Simulation summary

formula & space group & system & method & IP [eV] \\
\hline
trigonal potassium bismuth sulfide(10-10) surface & P-3m1, trigonal & 7.0 Å thick film & r2SCAN meta-GGA & 5.43 \\
monoclinic CaPb2Br6 & C2/m, monoclinic & two-dimensional crystal, thickness 1 layer & MS1 & 7.14 \\
Sr5Se4Te & I4/m & (100) surface, 5.0 Å film & HSE06 hybrid DFT & 5.02 \\
CaTlI3 & - & Tl-site Pb (PbTl) in a sheet, 1 out of 6 & DFT (PBEsol) & 3.95 \\